Calculated properties

* TiAu2Al (P4/mmm, no. 123): DFT (r2SCAN) magnetic moment per atom 0.28 μ_B/atom
* (1 0 0)-oriented Ir2CoNi surface (I-4m2, no. 119), 7.2 Å slab: DFT (PBEsol) magnetic moment per atom 0.50 μ_B/atom
* NaCrF6 (Fm-3m): PBEsol+SOC magnetic moment per atom 0.12 μ_B/atom
* SrMnZrN3 (P21/m, no. 11): DFT (PBEsol) magnetic moment per atom 0.23 μ_B/atom